Simulation summary

* O_i near the amorphous SiO2/amorphous InGaZnO4 interface, model 2, 1.1 Å deep in a-InGaZnO4 from interface 2, coordination 2 In + 1 Zn (q = +2), 2 In + 1 Zn (q = -2): TASK (remark: one site in one model; one charge is only metastable; the glass itself may hold the carrier; the defect moves or rebonds away from this site; the same calculation in HSE06 missed its lab check) transition level above valence band of amorphous InGaZnO4 (+2/+1) -0.55 eV
* V_O defect in the interface region of a-HfO2 on a-InGaZnO4, z = 1.8 Å into a-HfO2 (z = 0 at interface 2), bonding neighbors: 3 Hf: HISS (remark: one site in one model; one charge is only metastable; the defect moves or rebonds away from this site; the carrier is trapped on other atoms nearby; not converged with the cell's size; a lower structure may be missing; the same calculation in HSE06 missed its lab check) transition level above valence band of amorphous InGaZnO4 (+2/0) 4.93 eV
* V_O–N complex near the a-Al2O3/a-InGaZnO4 interface, in the amorphous InGaZnO4, 0.2 Å away from interface 1: HSE (remark: one site in one model; a metastable level; the glass itself may hold the carrier; this method missed its lab check) transition level above valence band of amorphous InGaZnO4 (+1/0) 2.02 eV, transition level above valence band of amorphous InGaZnO4 (0/-1) 2.21 eV